CrTi3Te8 (R-3m) by r2SCAN+rVV10 → EFG tensor eigenvalue Vzz for Cr -2.39 ×10²¹ V/m², quadrupole asymmetry parameter for chromium 0.02, Cr quadrupolar coupling constant CQ (absolute value) 8.67 MHz, highest NQR transition frequency for Cr 4.33 MHz, EFG tensor eigenvalue Vzz for Ti -2.81 ×10²¹ V/m², quadrupole asymmetry parameter for titanium 0.05
Mg2Pd5ZnB2 (P4/mbm) by DFT (r2SCAN) → EFG tensor eigenvalue Vzz for Mg -0.39 ×10²¹ V/m², quadrupole asymmetry parameter for magnesium 0.82, Mg quadrupolar coupling constant CQ (absolute value) 1.88 MHz, highest NQR transition frequency for Mg 0.511 MHz, EFG tensor eigenvalue Vzz for Zn 1.05 ×10²¹ V/m², quadrupole asymmetry parameter for zinc 0.00